Calculated properties

1. Sr<sub>2</sub>Zn(BO<sub>3</sub>)<sub>2</sub> [C2/m]: r2SCAN bulk modulus B 108 GPa
2. Zr<sub>2</sub>ZnN [Cmcm]: r2SCAN bulk modulus B 150 GPa
3. V<sub>2</sub>RhC [R-3m]: r2SCAN bulk modulus B 256 GPa
4. GeSbP [Pm]: r2SCAN+rVV10 bulk modulus B 37 GPa
5. Pd<sub>4</sub>PtInGe [P4/mmm]: r2SCAN bulk modulus B 170 GPa
6. YTaNbIr<sub>2</sub> [I-4m2]: r2SCAN bulk modulus B 177 GPa
7. BaMg<sub>2</sub>Si<sub>2</sub> [I4/mmm]: r2SCAN bulk modulus B 53 GPa
8. BaMg3Si2 [C2/m]: r2SCAN bulk modulus B 47 GPa
9. WRhIr<sub>2</sub> [Ama2]: r2SCAN bulk modulus B 359 GPa
10. TiTa<sub>6</sub>C<sub>3</sub>S<sub>6</sub> [C2/m]: r2SCAN bulk modulus B 122 GPa
11. Y<sub>6</sub>Sb<sub>5</sub>S [C2/m]: r2SCAN+rVV10 bulk modulus B 69 GPa
12. TbPt2Sn [P63/mmc]: r2SCAN bulk modulus B 142 GPa
13. CaRu<sub>2</sub>P<sub>2</sub> [I4/mmm]: r2SCAN bulk modulus B 104 GPa
14. Ba<sub>2</sub>PtO<sub>3</sub> [Immm]: r2SCAN bulk modulus B 101 GPa
15. SrGa2Te2Se2 [Cccm]: r2SCAN+rVV10 bulk modulus B 32 GPa
16. Mg<sub>2</sub>GaVN<sub>4</sub> [Pmn2<sub>1</sub>]: r2SCAN bulk modulus B 156 GPa
17. CuIn<sub>5</sub>Se<sub>8</sub> [P-42m]: r2SCAN+rVV10 bulk modulus B 37 GPa
18. BiZrO<sub>4</sub> [Cmmm]: r2SCAN bulk modulus B 166 GPa
19. Ta3Nb3W2 [Pmmm]: r2SCAN bulk modulus B 217 GPa
20. SrAg<sub>6</sub>Zn<sub>2</sub> [P4/mmm]: r2SCAN bulk modulus B 73 GPa
21. TiRh6In5 [Cmmm]: r2SCAN bulk modulus B 177 GPa
22. La<sub>2</sub>PdPt<sub>3</sub>Ge<sub>4</sub> [P-4m2]: r2SCAN bulk modulus B 133 GPa
23. Ag2ZrAl [Fm-3m]: r2SCAN bulk modulus B 124 GPa
24. BaSb2As [C2/m]: r2SCAN+rVV10 bulk modulus B 35 GPa